Calculated properties

At the HSE06 on r²SCAN geometries level, an In atom (bonded to 5 O; 2.58 Å from the defect) at an O vacancy holding two H (charge +2; as one H on metal and a hydroxyl; the missing O was bonded to 4 In; nearest metals In at 2.1 Å, In at 2.5 Å, In at 2.8 Å, In at 2.9 Å and In at 3.5 Å) in In2O3 in the amorphous state (remark: such values missed their lab check, which had only other elements; a learned potential made the glass) shows a ¹¹⁵In quadrupolar coupling constant C_Q of 372 MHz.

According to HSE06 on r²SCAN geometries, an In atom (bonded to 6 O; 3.53 Å from the defect) at an O vacancy holding one H (charge -1; as H on metal; the missing O was bonded to 3 In and 1 Ga; nearest metals In at 1.6 Å, In at 1.8 Å, In at 2.2 Å, Zn at 3.5 Å and Ga at 3.6 Å) in InGaZnO4 in the amorphous state (remark: such values missed their lab check, which had only other elements; a learned potential made the glass; metals trap two of the electrons, and in HSE06 such forms are almost never as stable as charge +1) has a ¹¹⁵In quadrupolar coupling constant C_Q of 283 MHz.

According to r²SCAN+rVV10, SiH2Cl2 adsorbed on TiN(111), with a full layer of NH in the places of the next N (coverage 1.08 per nm², intact) (remark: not checked against measurements; an idealized termination) has an adsorption energy E_ads (negative = exothermic) of -0.35 eV.

According to r²SCAN-D4//ωB97X-D3(BJ), the gas-phase oxidative addition RhCp + H2O → RhHCp(OH) (remark: the same calculation in ωB97M-V missed its lab check on activation energies) has an enthalpy of the singlet transition state relative to the separated reactants at 298 K of -13.4 kJ/mol.

At the rev-vdW-DF2//r²SCAN+rVV10 level, octafluorocyclobutane adsorbed on Si(100)-(2×1), with one Cl on each dimer atom (associative (non-dissociative) adsorption at 0.85 nm⁻²) (remark: not checked against measurements) shows an adsorption energy E_ads (negative = exothermic) of -0.19 eV.

According to LAK on r²SCAN geometries, a Zn atom (bonded to 4 O; 2.39 Å from the defect) at interstitial H (charge +1; as a hydroxyl; nearest metals Zn at 2.4 Å, In at 2.6 Å, Ga at 2.6 Å, In at 2.8 Å and In at 3.1 Å) in amorphous In-Ga-Zn oxide (In:Ga:Zn = 5:1:3) (remark: such values missed their lab check; a learned potential made the glass; the sign means little, as η is near 1) has a ⁶⁷Zn quadrupolar coupling constant C_Q of 25.6 MHz.

At the DD-r²SCAN level, a Mg-for-Cu substitution in cuprite (Cu2O) (ground-state configuration in each charge state) (remark: not checked against measurements) shows a lowest principal value of the defect elastic dipole, q = +1, Fermi energy at the valence-band maximum (expansion positive) of -10.3 eV, an elastic dipole tensor, middle principal component, q = +1, E_F at VBM, positive if the defect expands the lattice of -9.0 eV and a largest eigenvalue of the defect force-dipole tensor at charge +1, with the Fermi level at the valence band edge (positive when the defect expands the lattice) of -7.6 eV.

At the r²SCAN on PBEsol geometries level, Ge solute substituting for Ta at the screw dislocation with Burgers vector 1/2⟨111⟩ in cubic Ta (Im-3m) (b = 1/2⟨111⟩, line direction ⟨111⟩, defect spacing of 8.5 Å along the line) (remark: this method missed its lab check) shows an E_b to the dislocation, positive if attractive of 0.46 eV.

According to PBE0-D3(BJ)//ωB97X-D3(BJ), the gas-phase dissociation ZrF4(CO) → ZrF4 + CO (remark: not checked against measurements) has a bond dissociation energy (BDE) at 0 K of 0.27 eV.

At the hybrid DFT (HSE06) level, interstitial B in 4H-SiC (4H polytype, charge 0, spin 1/2, about Cs symmetry, nucleus: Si with 3 C at 1.86 to 1.89 Å and 1 B at 1.90 Å, 2.57 Å from the atom with the most spin) (remark: this charge is never the stable one; the isotropic part lacks core polarization) shows a Fermi-contact hyperfine coupling a for silicon-29 of -151 MHz and an anisotropic ²⁹Si hyperfine constant b (A∥ = a + 2b) of -12.7 MHz.

According to PBEsol ΔSCF on r²SCAN+rVV10 geometries, an N atom (in C6H20AlN3; bonded to 2 C and Al) of reacted Al(NMe2)3 (turned into C6H20AlN3 (with H2 from the slab, on O)) on amorphous SiO2 with 4.1 OH per nm² (coverage 0.69 per nm²) (remark: its lab check passed, but had no case like this; one small patch, and a learned potential made the glass; the surface is metastable, as it has a lower form; other products may be lower) has a binding energy E_b of the nitrogen 1s level with respect to the vacuum level of the surface without adsorbates (calibrated to one measured line) of 403.76 eV.

At the harmonic transition-state theory on optB88-vdW//rev-vdW-DF2 level, *MoOF3 → *MoF3 + *O over Mo(110) (remark: the same calculation in rev-vdW-DF2 missed its lab check on barriers; the saddle has no imaginary mode on a rigid slab; an earlier saddle may be higher) shows a decadic logarithm of the forward rate coefficient in s⁻¹ at 200 °C of 9.0, a decadic logarithm of the forward rate coefficient in s⁻¹ at 300 °C of 9.6, a decadic logarithm of the forward rate coefficient in s⁻¹ at 400 °C of 10.1 and a log10(k_rev/s⁻¹) at 300 °C, per site at unit coverages of 5.9.